Simulation summary

At the r2SCAN+rVV10 level, NeRuAs$_2$ [P-3m1, No. 164] (no spin) shows a volume of 19 Å³ per atom. According to r²SCAN, FeCoAl$_4$ [P4/mmm, No. 123] has a shear modulus of 110 GPa and a Young's modulus of 265 GPa. According to r²SCAN, the (001) surface of Pd2TiO6 [P2/m] has a surface energy of 1.1 J/m². At the r2SCAN+rVV10 level, Y$_2$C$_3$Sb [C2/m, No. 12] (no spin) shows a density of 4.85 g/cm³, a cohesive energy of 6.21 eV/atom and a states at Fermi level of 0.21 per eV per atom.